r²SCAN+rVV10 gives C₁₀H₁₈MgN₁₂O₆ [P1̄] a modulus of rigidity of 6.5 GPa, a tensile modulus of 18.0 GPa, a Poisson ratio (ν) of 0.38, a mass density of 1.70 g/cm3, a bulk modulus under hydrostatic loading of 15.9 GPa and a universal anisotropy index A^U of 26.
r2SCAN predicts that the 121Sb Mössbauer spectrum of VSb3(PO4)4 [Pm] has a ⟨δ⟩ relative to InSb of -8.60 mm/s.
r2SCAN gives Y₂Cu₃Al [P6₃/mmc] a theoretical band gap of 0.00 eV.
HSE06 predicts that CsPbTaO4 [P21/m] has a theoretical minimum vertical gap between the valence and conduction bands of 4.36 eV, a theoretical Eg^SOC of 4.10 eV and a theoretical lowest direct energy gap with spin–orbit effects of 4.22 eV.
HSE06 gives K3NdSm2O6 [C2/m] (remark: 4f levels left out) a theoretical band gap of 5.23 eV.
r²SCAN+U gives ZnCrSnF₆ [Cc] a theoretical minimum vertical gap between the valence and conduction bands of 2.56 eV and a theoretical Eg^SOC of 2.54 eV.
r2SCAN gives AlSnAsO₆ [P3̄1c] a pressure coefficient of the band gap dE_g/dP of 56.4 meV/GPa, a theoretical derivative of the band gap with respect to ln V of -12.8 eV, a theoretical logarithmic volume derivative of the minimum direct bandgap of -12.4 eV and a bulk modulus under hydrostatic loading of 226 GPa.
r²SCAN+rVV10 predicts that Na₆I₅Cl [C2/m] has a NN Na–Cl separation of 2.94 angstrom and a NN Na–I separation of 3.12 angstrom.
r2SCAN predicts that BeSeO₃·H₂O [P2₁2₁2₁] has an electron mass parallel to the c-axis of 1.3 m0, an electron effective mass me* along the b direction of 3.0 m0 and an electron effective mass along a of 12 m0.
r2SCAN gives Mg₇PtGe₂ [P3m1] a mean atoms-in-molecules (AIM) charge on Mg of 1.51 e, a mean atoms-in-molecules (AIM) charge on Pt of -4.54 e and a mean atoms-in-molecules (AIM) charge on Ge of -3.02 e.
r2SCAN predicts that Ca₂N₂Se [P1̄] has a DOS effective mass md* of the conduction band of 0.98 m0, a Nc at 300 K of 2.4e+19 cm^-3, an energy separation to the next conduction band of the same spin of 0.31 eV, a mh* of 1.9 m0, a hole DOS effective mass of 2.1 m0 and a valence band effective density of states Nv at 300 K of 7.8e+19 cm^-3.
r2SCAN predicts that Cu2CdSiSe2S2 [Fmm2] has an energy separation between the two highest valence bands of 0.00 eV.